Calculated properties

When Cd2Sn2SbAs3 (C2) is calculated with r2SCAN+rVV10 (remark: with most of the surface rearranged), the elongation of the equilibrium crystal shape is 1.04, the degree of flatness of the equilibrium particle shape is 1.022, the percentage of total facet area from the dominant form in the equilibrium morphology is 21 %, the Wulff-averaged surface energy is 0.65 J/m2, the formation energy at a particle size of 5 nm is 0.012 eV/atom and the equilibrium morphology sphericity is 0.95.
We ran r2SCAN on the silver ruthenium telluride AgRuTe4 (No. 10) and found that its ρ is 7.32 g/cm^3, its formation energy with respect to competing phases is 105 meV per atom, its E_coh is 3.16 eV/atom and its electronic density of states at the Fermi level N(E_F) is 0.40 per eV per atom.
We ran r2SCAN on a (100)-oriented Ag2SiSe3 surface (No. 14) and found that its surface energy is 0.27 J/m2.
When the (11-1) face of indium ruthenium oxide InRuO4 (No. 13) is calculated with r2SCAN (remark: on (11−1), nearest to O and Ru), the kinetic barrier to dissociative adsorption of H2 gas with the r2SCAN meta-GGA is 0.072 eV, the kinetic barrier to dissociation of surface-bound H2 with the r2SCAN meta-GGA is 0.28 eV and the energy of the H2 dissociation transition state with the r2SCAN functional is 0.07 eV.